First-principles data

P4/mmm NbIr(101) on P63/mmc Ru(10-11) by r²SCAN+rVV10 → work of separation 5.51 J/m², shortest distance across 2.51 Å, contact potential -0.687 eV
Ga0.8125In0.1875Sb/Al0.6875Ga0.3125As0.4375Sb0.5625 heterojunction, (001) orientation, at the in-plane lattice constant of InP0.75Sb0.25 by HSE06 + SOC → electron barrier from the first layer into the second 0.246 eV, hole barrier from the first layer into the second 0.611 eV, calculated first layer's gap 0.464 eV, calculated second layer's gap 1.32 eV
Dy (0001) [P63/mmc] on a MoO2 (010) [P21/c] substrate by r²SCAN+rVV10 → work of separation 3.67 J/m², shortest distance across 2.13 Å, contact potential -2.78 eV
PbTe (110) [Fm-3m] on a SrZrN2 (10-14) [R-3m] substrate by r²SCAN+rVV10 → work of separation 0.657 J/m², shortest distance across 2.31 Å, interface dipole 1.33 eV